DFT results

Formula  Case  Functional  Remark  Shift of the onset of the O K-edge absorption (relative to the same atom without the defect) [eV]  Shift of the centroid of the O K-edge absorption (relative to the same atom without the defect) [eV]
amorphous InGaZnO4  O atom (of a hydroxyl; neighbours Zn at 2.04 Å (which has 5 O), Ga at 2.17 Å (6 O), In at 2.32 Å (6 O); H at 0.986 Å; 0.99 Å from the defect) at interstitial H (charge +1; as a hydroxyl; nearest metals Zn at 2.2 Å, In at 2.6 Å, Ga at 2.7 Å, In at 2.8 Å and Ga at 2.9 Å)  r2SCAN with half a core hole  such values missed their lab check; a learned potential made the glass  1.49  0.97
amorphous oxide with a metal composition of In:Ga:Zn = 1:3:6  O atom (neighbours Ga at 1.86 Å (which has 4 O), Zn at 1.95 Å (4 O), Zn at 2.00 Å (3 O), Zn at 2.24 Å (4 O); 2.69 Å from the defect) at an O vacancy (charge 0; the missing O was bonded to 4 Zn; nearest metals Zn at 1.6 Å, Zn at 1.7 Å, Zn at 1.8 Å, Zn at 1.9 Å and Zn at 2.7 Å)  r2SCAN with a full core hole  such values missed their lab check; a learned potential made the glass  -0.40  0.01